clean W(110) compared with amorphous SiO2 with an OH density of 4.1 nm⁻², initial uptake of WCl5 after the inhibitor aniline (100 Pa; a full layer wherever it stays), precursor supplied at 10 Pa | transition-state theory on rev-vdW-DF2//r²SCAN+rVV10 (no better than guessing on published processes) (remark: this method missed its lab check on sticking probabilities; first steps on ideal surfaces, not a film's selectivity; one patch of a glass that a learned potential made; the slab has a lower form; this approach missed its lab check on selectivity; uptake on W(110) may be too high) | log10 of the uptake selectivity for W(110) over SiO2 (ratio of rates) at 250 °C 1.3 | log10 of the uptake selectivity for W(110) over SiO2 (ratio of rates) at 400 °C 2.0 | log10 of the uptake selectivity for W(110) over SiO2 (ratio of rates) at 550 °C 2.3